DFT results

Within r2SCAN meta-GGA, layered hexagonal (held flat) Al0.75Sc0.25N with Si on 8.33% of the cation sites and C on 8.33% of the anion sites (stress-free, one quasi-random Al32Sc12Si4C4N44 cell) (remark: not checked against measurements) is found to have a lattice parameter a of 3.382 Å and a unit-cell parameter c of 4.308 Å.
Within rev-vdW-DF2, 3-atom Mo nanocluster on adsorbate-free beta-Si3N4(0001) (lowest form found, unreacted with the surface) (remark: the same calculation in r2SCAN+rVV10 missed its lab check; the intact adatom is only metastable; the surface is metastable, as it has a lower form) is found to have an Eb = [n E_adatom/slab − E_cluster/slab − (n − 1) E_slab]/n of 0.22 eV.
Within ωB97M-V/SMD//B3LYP-D4, the first intermediate in the aqueous cleavage of the Si-C bond of Si(OH)2F-CH2SiH3 (a cluster model of SiC or SiCO) by NH2O⁻ (3 further explicit waters, etchant at 1 mol/L, associative path; at this point: adduct) is found to have a Si–C(leaving group) Wiberg bond index of 0.72, an intrinsic atomic orbital (IAO) charge on the Si center of 1.82 e and an intrinsic atomic orbital (IAO) charge of the departing carbon of -1.12 e.
non-polar orthorhombic (Pbcn) ZrO2 with S on 3.12% of the anion sites (stress-free, Zr32O62S2 cell) was studied in r2SCAN meta-GGA (remark: not checked against measurements), where its energy above the polar orthorhombic phase (Pca2_1) equals 41.7 meV per formula unit.
Within LDA on r²SCAN+rVV10 geometries, a slab model of the orthorhombic Pca21 HfO2 (111) surface (free-standing, 10 cation layers) (polar axis c, with 4 H2O taken up on each face and 1 × (H⁺ taken off on the positive face and H⁺ added on the negative face) per 45 Å² cell) (remark: not checked against measurements; some molecules are loosely bound and turn easily; sensitive to the arrangement of H) is found to have a vacuum level on the side the polarization points toward minus that on the opposite side of 1.19 eV.
A Zn_i center in Ta2AlC [No. 194] was studied in r2SCAN meta-GGA (remark: not checked against measurements), where its dissolution energy of Zn, referenced to bulk Zn equals 1.45 eV.
Within r²SCAN+rVV10, the band of the torsion of CH3 bonded to N (the lower in wavenumber of 2 such; 2 modes per cell) at the reacting site after the step Ta(NMe2)5 → Ta(NMe2)4* + NMe2* on pristine Ru(0001) slab (1.0 nm² cell) (remark: not checked against measurements; the product may have lower forms) is found to have an infrared intensity per cell for polarization perpendicular to the surface of 0.8 km/mol.
Within r²SCAN+rVV10, the reaction O-Sb(OEt)2* + Sb(SiMe3)3 → O-Sb(OEt)(Sb(SiMe3)2)* + SiMe3(OEt) (ligand swap with a co-reactant; following O-H* + Sb(OEt)3 → O-Sb(OEt)2* + EtOH; the grafted Sb is bonded to one O of the surface) on α-cristobalite SiO2(101) with 4.9 single silanols per nm² (1.63 nm² cell) (remark: not checked against measurements) is found to have a barrier height referenced to the adsorbed state of 1.25 eV, a saddle-point energy relative to the separated reactants of 0.36 eV and a reverse reaction barrier relative to the adsorbed product state of 0.95 eV.